Computed values

AlN, N$_{\mathrm{i}}$-Ga$_{\mathrm{Al}}$ associate, charge +2, spin 1/2, about C1 symmetry
functional: DD-PBE0 on HSE06 geometries
net unpaired spin on all aluminum atoms combined: 0.08 electrons
net unpaired spin on all gallium atoms combined: 0.00 electrons
net unpaired spin on all nitrogen atoms combined: 0.92 electrons

theta-Al$_{2}$O$_{3}$ (space group C2/m, no. 12), H$_{\mathrm{i}}$-H$_{\mathrm{i}}$ associate, charge +1, spin 1/2, about C1 symmetry
functional: DD-PBE0 on HSE06 geometries
remark: this charge is never the stable one
net unpaired spin on all aluminum atoms combined: 0.07 electrons
net unpaired spin on all hydrogen atoms combined: 0.56 electrons
net unpaired spin on all oxygen atoms combined: 0.37 electrons